hydroxylated α-cristobalite SiO2(101) (single silanols, 4.9 OH/nm²), band of the O-C stretch of CH3 bonded to O (one mode per cell) at the reacting site after the step O-H* + Hf(MeCp)2Me(OMe) → O-Hf(MeCp)Me(OMe)* + MeCpH, 1.6 nm² cell
functional: r2SCAN+rVV10
remark: the product may have lower forms
d_avg of the bonds involved in the stretching mode: 1.412 Å
longitudinal Cartesian force constant between the bonded atoms: 21.2 eV/Å²
contribution of the assigned motion to the band: 70 %